* intermetallic Ni2PdCu [#123]: r²SCAN E_f 0.0 eV/atom
* lithium calcium phosphide LiCaP [#129]: LAK theoretical density 2.25 g/cm^3, energy relative to competing phases 15 meV atom⁻¹
* barium calcium technetium oxide BaCaTc2O6 [#146]: HSE06 calculated E_g (direct) 2.76 eV
* germanium(IV) oxide [#14]: HSE06 magnetic moment per atom 0.0 μB/atom
* CuNi2S4 [Fd-3m]: r²SCAN E_f -0.4 eV/atom
* HgZnI2 [I-4m2]: r²SCAN magnetic moment per atom 0.0 μB/atom
* indium hafnium oxide In4Hf3O12 [#146]: r²SCAN K_0 198 GPa
* iron nickel germanide FeNi2Ge3 [#62], (111) surface: r²SCAN E_surf 1.5 J m-2
* niobium nickel arsenide NbNiAs [#62], (101) surface, no spin: PBEsol E_surf 1.9 J m-2
* Mg3TcRuIn5 [R3m], no spin: r²SCAN cell volume per atom 24 Å3/atom
* zirconium oxide Zr3O7 [#12]: r2SCAN+rVV10 magnetic moment per atom 0.0 μB/atom
* iron tin arsenide FeSnAs [#4]: r2SCAN+rVV10 (remark: the magnetic order is undecided) largest site-resolved magnetic moment 2.22 μ_B, magnetisation μ_0M 0.00 T, absolute value of the spin polarization at E_F 0.00 %, min(E_non-FM) − E_FM -86 meV per magnetic atom